We ran r2SCAN+rVV10 on a pyrite-type PdAs$_{2}$ (111)/anti-ThCr2Si2-type La$_{2}$BiO$_{2}$ (101) junction and found that its interfacial work of separation is 1.43 J/m2, its shortest distance across the interface is 2.18 Å and its work function of PdAs$_{2}$ minus that of La$_{2}$BiO$_{2}$ is 2.58 eV.

When Ag (001) on TiO$_{2}$ (101) (rutile type) is calculated with r2SCAN+rVV10 with HSE06 band edges, the electron injection barrier is 0.41 eV. Experiment gives Ag on TiO2 a Schottky barrier for electrons of 0.9 eV (approximate, junction annealed in air at 250 C, I-V).

We ran r²SCAN on the ZnO (0001)–Zr$_{2}$Cu interface and found that its interfacial energy γ is -4.41 J/m2.

When the In$_{0.1875}$Al$_{0.5}$Ga$_{0.3125}$As$_{0.4375}$Sb$_{0.5625}$/InAs heterojunction (substrate: InAs(001)) is calculated with HSE06 with spin–orbit coupling, the CBO (InAs − In$_{0.1875}$Al$_{0.5}$Ga$_{0.3125}$As$_{0.4375}$Sb$_{0.5625}$) is -1.000 eV, the VBO (In$_{0.1875}$Al$_{0.5}$Ga$_{0.3125}$As$_{0.4375}$Sb$_{0.5625}$ − InAs) is 0.244 eV, the computed E$_{g}$(In$_{0.1875}$Al$_{0.5}$Ga$_{0.3125}$As$_{0.4375}$Sb$_{0.5625}$) is 1.056 eV and the computed E$_{g}$(InAs) is 0.300 eV.

We ran r2SCAN+rVV10 on Cu (111) on MnP-type PtSi (210) and found that its interfacial work of separation is 2.66 J/m2, its work of adhesion (lesser of the work of separation and twice the metal surface energy) is 2.66 J/m2, its equilibrium wetting angle θ$_{eq}$ is 64 deg and its interface distance d$_{int}$ is 1.69 Å.

We ran r2SCAN+rVV10 on an A15 Cr$_{3}$Si (110)/orthorhombic YF$_{3}$ (010) junction (remark: this method failed a lab check: work of separation) and found that its interfacial work of separation is 1.18 J/m2.

We ran r2SCAN with HSE06 band edges on the Si (110)–CaSi interface, with In segregation (remark: this method failed its lab check) and found that its electron injection barrier is 0.63 eV and its hole injection barrier is 0.49 eV.

We ran r2SCAN+rVV10 on Re (0001) on ZrO$_{2}$ (100) (polar orthorhombic hafnia type) (remark: this method failed a lab check: a work of adhesion's change between two substrates) and found that its interfacial work of separation is 1.79 J/m2, its work of adhesion (lesser of the work of separation and twice the metal surface energy) is 1.79 J/m2 and its equilibrium wetting angle θ$_{eq}$ is 116 deg.

When Pnma YScO3(001) on Im-3m Fe(110) is calculated with r2SCAN+rVV10 (remark: an idealized interface; this method failed its lab check), the inverse interface capacitance (electronic response only) is -1.3 m²/F and the excess equivalent oxide thickness Δt$_{eq}$ at fixed ionic positions is -0.5 Å.

We ran HSE on P in place of Ge or Si at the interface of Si0.5Ge0.5 on Ge(001) (1.55×10¹⁴ per cm²) (remark: the alloy is an ordered stand-in) and found that its E(Ge site, interior of Ge) − E(main interface site) is 0.21 eV, its E$_{rel}$ (Si site, Si$_{0.5}$Ge$_{0.5}$ atomic layer 2, main interface site = 0) is 0.07 eV, its E$_{rel}$ (Ge site, Si$_{0.5}$Ge$_{0.5}$ atomic layer 2, main interface site = 0) is 0.00 eV and its energy for Ge-site substitution in the Si$_{0.5}$Ge$_{0.5}$ interior with respect to the main interfacial site is -0.06 eV.

When B in place of Al or Ga at the interface of Al0.25Ga0.75As on GaAs(001) (1.56×10¹⁴ per cm²) is calculated with r²SCAN, the energy for Ga-site substitution in the Al$_{0.25}$Ga$_{0.75}$As interior with respect to the main interfacial site is 0.06 eV and the energy for Al-site substitution in the Al$_{0.25}$Ga$_{0.75}$As interior with respect to the main interfacial site is 0.00 eV.

We ran r2SCAN+rVV10 on Pm-3n Mo3Ga(110) on Imma Ca3GeO(121) and found that its shortest distance across the interface is 2.37 Å and its interface dipole Δ is 2.11 eV.

We ran r2SCAN+rVV10 on a hexagonal Ta$_{2}$GaC (0001)/trigonal GaPO$_{4}$ (0001) junction (remark: this method failed a lab check: work of separation) and found that its interfacial work of separation is 2.49 J/m2.

We ran r2SCAN+rVV10 on a tetragonal CuInS$_{2}$ (110)/cubic Si (110) junction and found that its interfacial work of separation is 2.20 J/m2, its minimum film–substrate interatomic distance is 2.23 Å and its interface dipole Δ is -0.23 eV.

We ran r2SCAN+rVV10 on a rhombohedral RbTmS$_{2}$ (10-14)/tetragonal AlInP$_{2}$ (100) [zincblende (110)] junction and found that its interfacial work of separation is 0.79 J/m2, its shortest distance across the interface is 2.33 Å and its interface dipole Δ is -1.82 eV.

When P63/mmc Ru(10-10) on I4/mmm Ba2ZrO4(001) is calculated with r2SCAN+rVV10, the shortest distance across the interface is 2.13 Å and the interface dipole Δ is 3.52 eV.

We ran r2SCAN+rVV10 on a monoclinic Al$_{2}$O$_{3}$ (100)/tetragonal Zn$_{3}$P$_{2}$ (001) junction and found that its interfacial work of separation is 0.38 J/m2, its shortest distance across the interface is 2.17 Å and its interface dipole Δ is -0.80 eV.

We ran r²SCAN on TaB2 on AlGaN2(0001) and found that its interfacial energy γ is -0.07 J/m2.

When I41/amd Zr9S2(001) on Pca21 ZrO2(100) is calculated with r2SCAN+rVV10 with HSE06 band edges (remark: this method failed a lab check: a barrier's change between two metals on one substrate), the electron injection barrier is 1.29 eV and the hole injection barrier is 4.21 eV.

When a β-Ta$_{2}$N (10-10)/tetragonal Sr$_{3}$SiO$_{5}$ (110) junction is calculated with r2SCAN+rVV10, the shortest distance across the interface is 1.86 Å and the interface dipole Δ is 4.05 eV.

We ran r2SCAN+rVV10 on Re (0001) on M′-fergusonite-type YTaO$_{4}$ (010) (remark: this method failed a lab check: a work of adhesion's change between two substrates) and found that its interfacial work of separation is 0.88 J/m2, its work of adhesion (lesser of the work of separation and twice the metal surface energy) is 0.88 J/m2 and its equilibrium wetting angle θ$_{eq}$ is 136 deg.

We ran r2SCAN+rVV10 with HSE06 band edges on cubic CdS (110)/tetragonal ZnSnAs$_{2}$ (110) (remark: not checked against measurements) and found that its VBO (CdS − ZnSnAs$_{2}$) is -1.42 eV and its CBO (CdS − ZnSnAs$_{2}$) is 0.05 eV.

We ran r2SCAN with HSE06 band edges on the AlAs (110)–Ni$_{2}$Si interface (remark: this method failed a lab check: a barrier's change between two contacts on one III–V crystal; this method failed a lab check: a barrier's change between two nitrides or other such compounds on Si or Ge) and found that its electron injection barrier is 0.81 eV and its hole injection barrier is 1.18 eV.

We ran r2SCAN+rVV10 on P-3m1 HfTe2(0001) on I41/amd TbVO4(110) (remark: this method failed a lab check: work of separation) and found that its interfacial work of separation is 0.23 J/m2.